Within LAK on r2SCAN geometries, an O atom (neighbours Ga at 1.90 Å (which has 3 O), Ga at 1.90 Å (4 O), In at 2.18 Å (5 O), In at 2.53 Å (6 O); 3.23 Å from the defect) at an O vacancy with one H 3.4 Å away (charge 0; as H on metal; the missing O was bonded to 1 Ga and 3 Zn; the metals nearest to the vacant site are Zn at 1.7 Å, Ga at 1.8 Å, Zn at 2.0 Å, In at 3.2 Å and Ga at 3.5 Å) in a-InGaZnO (In:Ga:Zn = 3:2:1) (remark: a learned potential made the glass; this form is never the stable one in HSE06) is found to have a net s spin on the atom (in its PAW sphere) of 0.004 electrons and a net p spin on the atom (in its PAW sphere) of 0.063 electrons.
Within HSE06, an N vacancy with added H near the Si3N4/Si(001) interface (0.3 Å into the a-Si3N4 from interface 1) (remark: one site in one model; the defect moves or rebonds away from this site; includes a wider rearrangement of the stack; its depth differs with its charge; not checked against measurements) is found to have a binding energy (positive if bound) relative to interstitial H 4.3 Å into the amorphous Si3N4 (Fermi level at the CBM of Si) of 0.01 eV.
A Si atom (bonded to 1 O at 1.64 Å, 1 N at 1.74 Å and 2 Si at 2.34 to 2.36 Å; bonded to the added O; 1.2 Å into the Si from the interface) at a regular Si-Si bond with added O (charge 0; 1.1 Å into the Si from the interface) in a stack of (001) silicon with a nitrided SiO2 dielectric was studied in r2SCAN ΔSCF on HSE06 geometries (remark: atoms' shifts narrowly missed their lab check; one small model of the interface; the frozen core made Si's shifts 12% too large in test molecules), where its core-level Si 2p binding-energy shift (relative to the mean line inside the Si without the defect) equals 1.47 eV.
Within LDA on r2SCAN+rVV10 geometries, tetragonal (P4mm) KNbO3(001) sandwiched between short-circuited Ir(001) electrodes (film 16 cation planes thick, bottom/top terminal layers NbO2/KO, fcc Ir electrodes adopting the film's in-plane lattice parameter, abrupt, single-domain, polarization directed toward the upper interface) (remark: not checked against measurements; sensitive to the k-mesh; a band edge is near the Fermi level in r2SCAN+rVV10, so carriers may spill into the film) is found to have an out-of-plane electric field in the film (negative if it opposes the polarization) of -0.8 MV/cm.
Within r2SCAN+rVV10 on rescaled rev-vdW-DF2 geometries, Cl at a subsurface interstitial site of the Ni-terminated δ-phase Ni2Si(100) surface (b < a < c setting, Cl coverage 1.9 nm⁻², lowest-energy site 2.15–4.3 Å deep) (remark: the same calculation in rev-vdW-DF2 missed its lab check on pure metals; the clean slab may be magnetic; a whole plane shifted sideways, so it may depend on the slab's size; metastable, as a structure with a displaced host atom lies over 1 eV lower) is found to have an absorption energy (Cl taken from gaseous HCl minus ½ H2, negative if exothermic) of 6.83 eV.
Within ωB97M-V/SMD//B3LYP-D4, the aqueous cleavage of the Si-O bond of Si(OH)3-OHf(OH)3 (a cluster model of a silicate of Hf) by H3PO4 (3 further explicit waters, etchant at 1 mol/L, associative path) (remark: this method missed its lab check; the change with temperature is unreliable; the metal has fewer neighbors than in many solids, so may react far more easily than its film; the metal may hold too few waters; forms with a further bridge, which can be much lower, were left out) is found to have a Gibbs energy barrier at 80 °C (largest rise from the reactants or any minimum reached first) of 75.0 kJ/mol, a log10 of the Eyring rate per bond in s⁻¹ (80 °C, 1 mol/L of etchant) of 1.8, a Gibbs energy barrier at 160 °C (largest rise from the reactants or any minimum reached first) of 78.3 kJ/mol and a log10 of the Eyring rate per bond in s⁻¹ (160 °C, 1 mol/L of etchant) of 3.5.
A Ga atom (bonded to 5 O; 2.43 Å from the defect) at interstitial H (charge -1; as a hydroxyl; nearest metals Ga at 2.4 Å, In at 2.5 Å, Ga at 2.7 Å, Zn at 2.7 Å and In at 2.7 Å) in a-InGaZnO (In:Ga:Zn = 2:1:1) was studied in LAK on r2SCAN geometries (remark: such values missed their lab check; a learned potential made the glass; metals trap two of the electrons, and in HSE06 such forms are almost never as stable as charge +1; includes a lasting rearrangement of the glass), where its quadrupole coupling C_Q of ⁷¹Ga equals -15.8 MHz.
Within RPBE ΔSCF on r2SCAN+rVV10 geometries, an F atom (bonded to 2 Rh of the surface) of reacted ClF3 (split into Cl (on Rh) and 3 × F (on Rh)) on adsorbate-free Rh(111) (areal coverage of 1.01 per square nanometer) (remark: not checked against measurements; other products may be lower) is found to have a core-level F 1s binding-energy shift (relative to F bonded to Cl in gaseous ClF3, a mean over 3 such atoms, after adding the adsorbate-free surface's work function) of -5.52 eV.
Within r2SCAN ΔSCF on r2SCAN+rVV10 geometries, a C atom (in C8H20N2Si; bonded to 2 H, N and C; C-N 1.47 Å, C-C 1.52 Å; one of 2 alike) of reacted SiH2(NEt2)2 (split into C8H20N2Si (on O and Ru) and 2 × H (on Ru)) on Ru(0001)-(2×2) with 0.25 ML of O in hcp sites (areal coverage of 0.57 per square nanometer) (remark: not checked against measurements; other products may be lower) is found to have a core-level C 1s binding-energy shift (relative to C bonded to 2 H, N and C in gaseous SiH2(NEt2)2, after adding the adsorbate-free surface's work function) of -0.58 eV, an initial-state part of the C 1s shift (relative to C bonded to 2 H, N and C in gaseous SiH2(NEt2)2, after adding the adsorbate-free surface's work function) of 0.95 eV and a final-state (screening) part of the C 1s shift (relative to C bonded to 2 H, N and C in gaseous SiH2(NEt2)2, after adding the adsorbate-free surface's work function) of -1.53 eV.
Within rev-vdW-DF2, the band of the antisymmetric C-H stretch of CH3 bonded to N (2 modes per cell) at the reacting site after the step O-HfCl3* + Me2NNH2 → O-HfCl2(NHNMe2)* + HCl (earlier: HfCl4 binds at O-H and loses Cl as HCl) on hydroxylated α-cristobalite SiO2(101) (single silanols, 4.9 OH/nm²) (1.6 nm² per periodic cell) (remark: such values missed their lab check in r2SCAN+rVV10; the product may have lower forms) is found to have a harmonic wavenumber (intensity-weighted mean) of 3066 cm-1.
the gas-phase adduct of Zr(OH)2F2 with H2O preceding protonolysis to Zr(OH)3F and HF (S = 0) was studied in PBE0-D3(BJ)//ωB97X-D3(BJ) (remark: not checked against measurements), where its enthalpy at 298 K relative to the separated reactants equals -53.4 kJ/mol.
Within PBEsol, H diffusion along the coincidence interface of Mo(110) with TiN(001) (12:10 coincidence cell, rotation angle 26.2°, TiN strained by -1.9% and -4.1%) (remark: the same calculation in r2SCAN missed its lab check; an idealized interface) is found to have an activation energy including any defect formation (along [-111]) of 0.59 eV, an activation energy including any defect formation (along [1-12]) of 0.59 eV, an activation energy in the easiest direction minus the bulk's of 0.43 eV and an activation energy in the easiest direction minus the bulk's, plus the segregation energy of -0.60 eV.
An O atom (neighbours Ga at 1.88 Å (which has 4 O), Zn at 1.97 Å (4 O), Ga at 2.00 Å (6 O)) in amorphous Ga-Zn oxide (Ga:Zn = 1:1) (defect-free, quenched sample 7, 1 eV broadening, energy scale calibrated to ZnO's measured peak) was studied in r2SCAN with a full core hole (remark: such values missed their lab check; a learned potential made the glass), where its onset of the O K-edge absorption (where the cross-section reaches 0.25 Mb) equals 532.21 eV, its centroid of the O K-edge absorption (over 528 to 548 eV) equals 538.50 eV, its peak energy of the O K-edge absorption (1st of 3 peaks) equals 534.9 eV, its peak energy of the O K-edge absorption (2nd of 3 peaks) equals 538.4 eV and its peak energy of the O K-edge absorption (3rd of 3 peaks) equals 542.1 eV.
The etch step H2O2(g) → H2O (near the surface, with no covalent bond to it) + O (on the site's neighbour Si and a further C), with the surface's Si-C parted (the first reaction of H2O2 near the C-Si back bond of (*Si)3CH) on hydrogen-terminated 4H-SiC(000-1) with one C-H bond per top-layer C atom (A_cell = 0.98 nm²) was studied in transition-state theory on HSE06-D3(BJ)//r2SCAN+rVV10 (remark: r2SCAN+rVV10 missed its lab check on barriers; a structure isn't fully relaxed; another bond may react more easily; on the hexagonally stacked one of this polytype's two terraces), where its log10 of the rate of crossing the barrier in s⁻¹ (from the gas at 1 Torr, per free site, 25 °C) equals -31.8, its log10 of the rate of crossing the barrier in s⁻¹ (from the gas at 1 Torr, per free site, 250 °C) equals -17.1, its log10 of the rate of crossing the barrier in s⁻¹ (from the gas at 1 Torr, per free site, 600 °C) equals -9.0, its log10 of the rate constant of crossing the barrier in s⁻¹ (from the adsorbed state, 25 °C) equals -25.6 and its log10 of the rate constant of crossing the barrier in s⁻¹ (from the adsorbed state, 250 °C) equals -9.8.
Within r²SCAN, the antipolar Pbca phase of ZrO2 with 3.12% of the cations replaced by La, another 3.12% by Sc and 1.56% of the O atoms removed for charge compensation (fully relaxed, single Zr30LaScO63 SQS) (remark: not checked against measurements) is found to have an energy relative to the polar Pca21 phase of -9.4 meV per formula unit.
bond scission in COOH* yielding CO2* + H* on Si-terminated HfSi(210) (axes chosen so that b < c < a) was studied in RPBE//rev-vdW-DF2, where its activation barrier from the adsorbed reactant equals 0.53 eV.
The lithium-tin pair (Li_Ga–Sn_Ga) in wurtzite GaN (P6_3mc, no. 186) (charge -1, Cs symmetry, local vibrational mode: the 2nd highest of 9, mostly of atoms other than the defect's Li) was studied in RPBE at r2SCAN's lattice (remark: may lie within the host's longitudinal optical band), where its harmonic wavenumber equals 739 cm-1.
An H atom (neighbours In at 1.77 Å (which has 4 O), In at 1.97 Å (5 O); nearest O at 2.61 and 2.70 Å) at an O vacancy holding one H (charge -1; as H on metal; the missing O was bonded to 3 In; nearest metals In at 1.9 Å, In at 2.0 Å, In at 3.4 Å, In at 3.5 Å and Zn at 3.5 Å) in non-crystalline In-Zn oxide of metal composition In:Zn = 5:1 was studied in LAK on r2SCAN geometries (remark: such values missed their lab check, which had only other elements; a learned potential made the glass; it may ionize in a larger cell; metals trap two of the electrons, and in HSE06 such forms are almost never as stable as charge +1), where its quadrupole coupling C_Q of ²H equals 0.080 MHz and its field-gradient asymmetry η equals 0.12.
Within LAK on r2SCAN geometries, an O atom (bonded to 4 Zn; 3.83 Å from the defect) at interstitial H (charge -1; as a hydroxyl; nearest metals Zn at 2.4 Å, Zn at 2.4 Å, Zn at 2.5 Å, Zn at 2.6 Å and Zn at 2.6 Å) in non-crystalline In-Zn oxide of metal composition In:Zn = 1:5 (remark: such values missed their lab check; a learned potential made the glass; it may ionize in a larger cell; metals trap two of the electrons, and in HSE06 such forms are almost never as stable as charge +1; includes a lasting rearrangement of the glass) is found to have a quadrupole coupling C_Q of ¹⁷O of 1.87 MHz.
Within RPBE on r2SCAN geometries, vacancy-assisted manganese migration in W2C (P-31m, no. 162) (substitutional on the W site, paired with V_W) (remark: the same calculation in r2SCAN missed its lab check; a lower path may be missing) is found to have an activation energy of diffusion at a fixed vacancy concentration of 2.52 eV.
An ordered monolayer of the alkyne C6H10 (C-H* + R-C≡CH → C-CH=CHR*, R = butyl) on H-capped diamond(111), each top C atom bonded to exactly one H (areal density 5.21 nm⁻², 2-molecule supercell) was studied in optB88-vdW on rev-vdW-DF2 geometries (remark: this kind of calculation missed its lab check; such changes were mostly too negative), where its change in work function on coating (the step in the vacuum level, with no band bending) equals -0.42 eV.
the fifth transition state in the aqueous cleavage of the Si-O bond of Si(OH)F2-OSi(OH)3 (a cluster model of SiO2) by H2F3⁻ (3 further explicit waters, etchant at 1 mol/L, associative path; at this point: Si-O breaks and H transfer) was studied in ωB97M-V/SMD//B3LYP-D4, where its Si-O Wiberg bond order (bond to the leaving group) equals 0.05, its intrinsic atomic orbital charge on the central Si equals 2.05 e and its intrinsic atomic orbital charge on the leaving O equals -0.92 e.
An N atom (in C2H7InNO; bonded to 2 C and In, and to Zn of the surface) of the adsorbed product of the step O-In(NMe2)2* + H2O → O-In(NMe2)(OH)* + HNMe2 (earlier: In(NMe2)3 monomer binds at O-H and loses NMe2 as HNMe2) on hydroxylated wurtzite ZnO(0001) (5.6 bridging OH/nm²) (areal coverage of 0.92 per square nanometer) was studied in r2SCAN on r2SCAN+rVV10 geometries (remark: the slab has an unscreened polarization field; the product may have lower forms), where its Bader charge of N (ground state) equals -1.21 e, its Bader charge of N (with the core hole, counting its charge) equals -1.18 e and its adsorbate's gain of Bader electrons with the core hole (which overstates the charge transfer) equals 0.30.
A titanium atom occupying a tin lattice site in ordered inverse spinel SnZn2O4 (P4_122, no. 91) was studied in r²SCAN (remark: this charge state isn't settled), where its distance from the Ti atom to its nearest neighbour, O (charge +1) equals 1.84 Å and its displacement of the Ti atom from the lattice site (charge +1) equals 0.16 Å.
trisilylamine adsorbed on fluorinated rutile TiO2(110), with 5.2 terminal F and 5.2 bridging F per nm² (coverage 0.87 per nm², reacted: split into Si3NH7F2 (with F2 from the surface, unbound) and H2 (unbound), 2 Si-H bonds opened and 1 H-H bond formed) was studied in rev-vdW-DF2//r2SCAN+rVV10 (remark: not checked against measurements; electrons probably enter the slab's conduction band, so it's sensitive to the cell and method; depends on the slab's thickness; the surface is metastable, as it has a lower form; other products may be lower), where its reactive adsorption energy from the gas (negative if exothermic) equals -2.93 eV.
a free-standing (011) film of 8 cation layers cut from monoclinic (P21/c) HfO2 (with 3 × (O added as a peroxide) on each face per 37 Å² cell) was studied in r2SCAN+rVV10 (remark: not checked against measurements; the k-mesh can miss a band edge), where its electron affinity (from the bulk band edge, mean of both faces) equals 3.92 eV.
H at an interstitial site in amorphous Sn-Zn oxide (Sn:Zn = 1:1 at. ratio) (sample #5, 155 atoms) was studied in DD-PBE0 (remark: a learned potential made the glass; the activation energy is too high, to judge by measurements on In-Ga-Zn oxides), where its long-range migration barrier from the deepest site (charge +1) equals 1.26 eV.
Within ωB97M-V//ωB97X-D3(BJ), the gas-phase dissociative ionization e⁻ + Se(NMe2)(OH) → Se(OH) + NMe2⁺ (rearranged) + 2 e⁻ (remark: not checked against measurements) is found to have a thermochemical threshold energy at 0 K of 7.97 eV.
An interstitial ruthenium atom in Zn3MgSe4 (P-43m, no. 215) (ordered alloy) was studied in r²SCAN (remark: the spin is unsure; a lower state may be missing), where its unpaired electrons (charge +2) equals 0.0, its unpaired electrons (charge +1) equals 1, its unpaired electrons (charge 0) equals 2, its local moment on the Ru atom (charge +1, in its PAW sphere) equals 0.87 μB and its local moment on the Ru atom (charge 0, in its PAW sphere) equals 1.71 μB.
Within rev-vdW-DF2, the elementary step CH3* → CH2* + H* on the Si-terminated (111) surface of NiSi2 at a preadsorbed Si coverage of 15.6 nm⁻² (slab cell with a surface area of 1.15 nm²) (remark: the barrier may be too high, as the path starts above the reactants' lowest state; the surface itself rearranges) is found to have a C-H distance in the transition state (breaking bond) of 1.89 Å, a magnitude of the transition state's imaginary frequency (rigid slab) of 781 cm-1, a net Bader charge on the adsorbate in the transition state of -1.28 e and a zero-point correction to the forward barrier of -0.20 eV.
Within r2SCAN+rVV10, Pca2₁ ZrO2 (film orientation (011), biaxial strain -2%, switching mode uniform, path via tetragonal) is found to have a mean travel of the anions relative to the cations of 0.601 Å and an effective charge of an anion over its travel of -1.99 e.
a (001) superlattice of perovskite SrTiO3 and SrHfO3 (2 and 2 cation planes in turn, stress-free, space group Pmc21, pseudocubic axes a ≤ b) was studied in PBEsol (remark: not checked against measurements), where its lattice constant a equals 4.006 Å, its lattice constant b equals 4.006 Å, its lattice constant c equals 3.965 Å, its volume per formula unit equals 63.61 Å³, its mean bond angle at the anions that join octahedra equals 161.0 degrees and its largest deviation of a cell angle from 90° equals 0.2 degrees.